DFT results

crystal; space group; case; theory; remark; electron affinity [eV]; measured
GaInPSb (010); Cm; film 8.5 angstroms in thickness; r2SCAN; -; 3.85; -
AgCuAl2Se4; I-42m; (100) surface, 8.4 Å film; HISS+SOC; -; 4.68; -
Al3InN4 (11-20); R3m; film 4.8 angstroms in thickness; HSEsol+SOC; -; 3.74; -
ZnVO3; Pnma; (001) surface, 7.5 Å film; HSE06; doubtful; 5.27; -
INa2O6Sc (11-20); R-3; film 5.5 angstroms in thickness; r2SCAN; -; 3.90; -
Hf2ZrSn2S10; Cm; sheet, 2 layers; rVV10; -; 6.03; -
KClF2; R-3m; (11-20) surface, 10.8 Å film; LDA; -; 3.30; -
As2In5NP2 (010); Cm; film 4.1 angstroms in thickness; HISS; -; 3.38; -
SSeSi; P21/c; 2D sheet, layer count 1; LDA; -; 3.38; -
In3NP2 (100); Imm2; film 7.9 angstroms in thickness; HSE06; -; 4.07; -
La2RuAlO6; R-3; (11-20) surface, 5.5 Å film; PBEsol; -; 3.93; -
InNOZn (010); Pmc21; film 11.6 angstroms in thickness; r2SCAN; -; 5.17; -
Ga4BP5; R3m; (11-20) surface, 5.6 Å film; LDA; -; 4.96; -
Al2As5B2In (11-20); R3m; film 5.7 angstroms in thickness; r2SCAN+D3(BJ); -; 4.24; -
MgPbSe3Sn (11-20); P3m1; film 8.3 angstroms in thickness; HSE06; -; 3.23; -
AgAuCl4; -; 2D sheet; WC; -; 5.92; -
MgSnF6; R-3; (11-20) surface, 13.3 Å film; PBEsol; -; 4.84; -
BaO3Ti (001); C2/m; film 12.1 angstroms in thickness; r2SCAN; -; 2.50; BaO3Ti (P4mm): electron affinity 3.82 eV
InO3Sb (11-20); R3m; film 8.9 angstroms in thickness; r2SCAN; -; 3.98; -
SrUO4; R-3m; (11-20) surface, 3.9 Å film; r2SCAN+D3(BJ)-ATM; -; 2.68; -
As3BrHg2 (100); C2/c; film 8.0 angstroms in thickness; r2SCAN; -; 3.69; -
SeSi; Cmc21; 2D sheet, layer count 1; rVV10; -; 4.18; -
CdRb2S4Zn2 (010); C2/m; film 5.8 angstroms in thickness; PBEsol; -; 3.20; -
I2Sr; R-3m; 2D sheet, 2 ML; LDA; -; 3.18; -